Calculated properties

Task: estimate the rev-vdW-DF2 result for Co(CO)3(NO)(ads) on (Al,Co)-terminated CoAl(110) with H preadsorbed at 4.4 nm⁻² (periodic surface cell of 0.91 square nanometres).
Answer: shortest bond between an Co atom of the adsorbate and an Co atom of the surface 2.45 Å, minimum adsorbate–surface Co–Al distance 2.73 Å, minimum adsorbate–surface C–Co distance 1.81 Å, minimum adsorbate–surface N–Al distance 1.84 Å, minimum adsorbate–surface N–Co distance 1.87 Å and minimum adsorbate–surface O–Al distance 1.82 Å